Simulation summary

Crystal, System, Method, Remark, Result
α-cristobalite SiO2(101) surface with 4.9 single silanols/nm², "etch step (*NH)SiF(CH3)2 + HCl(g) → *NH2 + SiClF(CH3)2(g) (HCl breaking the last Si-N back bond), supercell cross-section 1.63 nm²", HSE06-D3(BJ)//r2SCAN+rVV10 with a CCSD(T) cluster correction, r2SCAN+rVV10 missed its lab check on barriers; a higher saddle may lie on the way; the saddle covers only a later part of the step; the saddle covers only part of the step, transition-state energy relative to the adsorbed products 0.71 eV
"Si(111), with one OH on each top Si atom", "etch step (*Si)3Si(OH) + HCl(g) → (*Si)2SiCl(OH) + *SiH (HCl breaking the Si-Si back bond), 1.15 nm² cell", HSE06-D3(BJ)//r2SCAN+rVV10, r2SCAN+rVV10 missed its lab check on barriers; a higher saddle may lie on the way; a lower path may exist; the saddle covers only a later part of the step; the saddle covers only part of the step, back-reaction barrier 1.18 eV
an O vacancy near the interface of SiO2 on Si0.75Ge0.25(001) strained to Si, "5.7 Å into the amorphous SiO2 from interface 1, total charge 0, reaction: Si-Si + a free H atom → Si• + H-Si, or a bridge of H", r2SCAN+rVV10, one path at one site in one model; not checked against measurements, "back-reaction barrier, Eb,rev 1.65 eV"
interfacial Si dangling bond (C₃ back-bonds) at nitrided SiO2 on polar 4H-SiC, "0.7 Å into the 4H-SiC from interface 1, the Si face, (0001), of 4H-SiC against nitrided SiO2, total charge 0, reaction: Si• + H2S → Si-SH + H", r2SCAN+rVV10, "one path at one site in one model; the bonds that change differ from those named; the end was held apart, and is no minimum; a doubtful saddle; no saddle lies above both ends; not checked against measurements", "back-reaction barrier, Eb,rev 0.00 eV"
slab of GaN(10-10) with one NH2 adsorbed at each top-layer Ga site and one H at each top-layer N site, "etch step *Ga + *NH2 + HCl(g) + H2O(g) → *Ga-Cl + H2O(g) + NH3(g) (HCl turning NH2 into NH3, with H2O as the proton's relay), supercell cross-section 0.99 nm²", RPBE//r2SCAN+rVV10, not checked against measurements; a higher saddle may lie on the way; a lower path may exist; the saddle covers only a later part of the step; the saddle covers only part of the step, transition-state energy relative to the adsorbed products 1.16 eV
normal Si-N bond in the near-interface region of Si3N4 on the polar faces of Al0.25Ga0.75N, "1.1 Å into the amorphous Si3N4 from interface 2, the N face, (000-1), of Al0.25Ga0.75N against Si3N4, total charge 0, reaction: Si-N + H2O → Si-OH + H-N", HSE06, "one path at one site in one model; the bonds that change differ from those named; an end point may not be fully relaxed; may include a change elsewhere in the stack; more than one step, with one saddle converged; the path dips below its end; not checked against measurements", "back-reaction barrier, Eb,rev 2.05 eV"
a Ge dangling bond (backed by three Ge) near the interface of GeO2 on Ge(001), "1.5 Å into the Ge from interface 2, total charge -1, reaction: Ge-H → H in one of that atom's back bonds", HSE06, one path at one site in one model; not checked against measurements, "back-reaction barrier, Eb,rev 0.34 eV"
near-interface indium dangling bond (backed by two phosphorus atoms and one oxygen atom) in a stack of Al2O3 on indium-terminated InP(001), "0.4 Å into the InP from interface 2, the lower cation-terminated (001) face of InP against Al2O3, total charge 0, reaction: In• + NH3 → In-NH2 + H", LC-ωPBE, "one path at one site in one model; the released atom ends up bonded, not free; not checked against measurements", "back-reaction barrier, Eb,rev 0.96 eV"
Cl-covered Ge(001)-2×1, "reaction Ge2H6(g) + Cl* → GeH3* + GeH3Cl(g) (exchange with a surface group; the two bonds swap partners) at a surface Ge atom, 2.56 nm² cell", r2SCAN+rVV10, not checked against measurements; a higher saddle may lie on the way; the saddle covers only a later part of the step; the saddle covers only part of the step, barrier for the back reaction of the adsorbed products 2.25 eV
hydroxylated (0001) surface of hexagonal La2O3 with 10.0 OH groups per nm², "reaction O-Hf(NMe2)3* + H2O → O-Hf(NMe2)2(OH)* + HNMe2 (co-reactant's ligand exchange; following O-H* + Hf(NMe2)4 → O-Hf(NMe2)3* + HNMe2; the grafted Hf is bonded to one O and two OH of the surface), periodic surface cell, 1.20 nm²", ωB97M-V//r2SCAN+rVV10, r2SCAN+rVV10 missed its lab check on barriers; a higher saddle may lie on the way; the saddle covers only a later part of the step; the saddle covers only part of the step, barrier for the back reaction of the adsorbed products 0.05 eV
"unbroken, regular Si-O bond in the vicinity of the a-SiO2-on-a-InGaZnO4 interface (model no. 2)", "0.8 Å into the amorphous SiO2 from interface 2, total charge 0, reaction: Si-O + H2 → Si-H + H-O", r2SCAN+rVV10, "one path at one site in one model; the climb out of an intermediate well exceeds this barrier; more than one step, with one saddle converged; not checked against measurements", "back-reaction barrier, Eb,rev 0.29 eV"
bare NiO(100), "etch step CF3I(g) → CF3 (near the surface, with no covalent bond to it) + I (on 2 Ni) (CF3I breaking its C-I bond), 1.38 nm² cell", RPBE//r2SCAN+rVV10, not checked against measurements; a structure isn't fully relaxed; its electronic state is in doubt; no Hubbard U; the product is barely a minimum, "transition-state energy relative to the final state, ETS − EFS -0.03 eV"
an O vacancy near the interface of Al2O3 on 4H-SiC(0001), "3.4 Å into the amorphous Al2O3 from interface 1, the Si face, (0001), of 4H-SiC against Al2O3, total charge +1, reaction: H in the O vacancy → the vacancy + H on a nearby anion", HISS, "one path at one site in one model; may include a change elsewhere in the stack; more than one step, with one saddle converged; the products have a lower arrangement; not checked against measurements", "back-reaction barrier, Eb,rev 1.48 eV"
Ga2O3(010) (β phase) with a fluorinated surface of 2.9 terminal and 8.7 bridging F per square nanometre, "etch step *GaF2 + *O + HF(g) + H2O(g) → *GaF2-F + *O-H + H2O(g) (HF splitting its H-F bond over GaF2 and O, with H2O as the proton's relay), at a site with one Ga that starts bonded to F at 1.75, F at 1.99, O at 1.87, O at 1.87 and O at 2.05 Å, 1.37 nm² cell", r2SCAN+rVV10, "not checked against measurements; a barrierless path may exist; a higher saddle may lie on the way; the product is barely a minimum; the surface is metastable, as it has a lower form", transition-state energy relative to the adsorbed products 0.00 eV
dangling bond of Si3≡Si• type near the Si(001)/SiO2 interface, "0.7 Å into the Si from interface 2, total charge 0, reaction: Si-H → bare Si + H in a nearby bond", RPBE, one path at one site in one model; the products have a lower arrangement; the same calculation in HSE06 missed its lab check, "back-reaction barrier, Eb,rev 0.25 eV; energy difference between final and initial states, E_f − Ei 1.85 eV"
clean surface of amorphous HfO2, "etch step *HfBr + HBr(g) → *HfBr-Br + H (on 1 O) (HBr splitting its H-Br bond; once the site has reacted with 1 HBr), 1.19 nm^2 surface supercell", RPBE//r2SCAN+rVV10, not checked against measurements; a barrierless path may exist; a lower path may exist; one patch of a glass that a learned potential made; the product is barely a minimum, "transition-state energy relative to the final state, ETS − EFS -0.03 eV"